When Cs2Cd2O3 (#14) is calculated with r²SCAN, the field gradient Vzz (Cs) is -13.3 ×10²¹ V/m², the field gradient's asymmetry (Cs) is 0.95, the quadrupole coupling size (Cs) is 1.10 MHz, the highest NQR line (Cs) is 0.214 MHz, the field gradient Vzz (Cd) is 8.28 ×10²¹ V/m² and the field gradient's asymmetry (Cd) is 0.27. We ran r²SCAN on LaMg11Ni (#12) and found that its permittivity at 633 nm (ε1) is -19 and its permittivity at 633 nm (ε2) is 20. We ran r²SCAN+U on CsFeBP3O11 (#62) and found that its field gradient Vzz (B) is -0.22 ×10²¹ V/m², its field gradient's asymmetry (B) is 0.76, its quadrupole coupling size (B) is 0.215 MHz and its highest NQR line (B) is 0.118 MHz. We ran r²SCAN+rVV10 shifted to the HSE06 gap on Rb3CaMg2Br9 (#164) and found that its refractive index at long wavelengths is 1.76, its electronic permittivity is 3.10, its refractive index at 589 nm is 1.79, its birefringence at long wavelengths is 0.001, its birefringence at 589 nm is 0.001 and its Abbe number is 34. When TaNiCu (P-6m2) is calculated with r²SCAN, the field gradient Vzz (Ta) is 8.65 ×10²¹ V/m², the field gradient's asymmetry (Ta) is 0.00, the quadrupole coupling size (Ta) is 663 MHz, the highest NQR line (Ta) is 142 MHz, the field gradient Vzz (Ni) is 2.30 ×10²¹ V/m² and the field gradient's asymmetry (Ni) is 0.00. When Mn4GaC2 (Cmcm) is calculated with r²SCAN, the site moments (Ga) is -0.13 μB and the site moments (C) is -0.27 μB. When K3Sc3NpTe8 (#166) is calculated with r²SCAN+rVV10, the other spins edge below the valence band top is 0.23 eV and the other spins edge above the conduction band bottom is 0.70 eV. When CeMg12 (#139) is calculated with r²SCAN, the formation energy is -0.04 eV per atom. We ran r²SCAN on Ni12ZnIn3 (P4/mmm) and found that its volume is 12.2 Å³ per atom. When Li2SiF6 (#150) is calculated with r²SCAN shifted to the HSE06 gap, the onset of direct absorption at 1 per μm is 11.35 eV, the computed onset above band gap is 0.33 eV, the onset of direct absorption at 10 per μm is 11.74 eV, the direct absorption at 589 nm is 0.00 per μm and the efficiency of an ideal solar cell 0.5 μm thick by direct absorption is 0.0 %. We ran HSE on CrV2Se2S4 (#7) and found that its computed least direct gap is 0.23 eV. When La2Pd4BiAs3 (#115) is calculated with r²SCAN, the volume is 20.9 Å³ per atom. We ran r²SCAN on BaAl2Ge2 (#62) and found that its nearest neighbours (Al–Ge) is 2.54 Å and its nearest neighbours (Ba–Ge) is 3.30 Å. When HfZr2IrAg2Al3 (#38) is calculated with r²SCAN, the mean interband ε2 from 800 to 2500 nm is 30. When AcMn3Cr4O12 (#204) is calculated with r²SCAN+U, the mean Bader charge (Mn) is 1.81 e, the mean Bader charge (Cr) is 1.88 e, the mean Bader charge (Ac) is 2.26 e and the mean Bader charge (O) is -1.27 e. When (C6H10N2)Cl2 (#2) is calculated with HSE, the computed least direct gap is 5.25 eV and the computed band gap with spin-orbit coupling is 5.00 eV.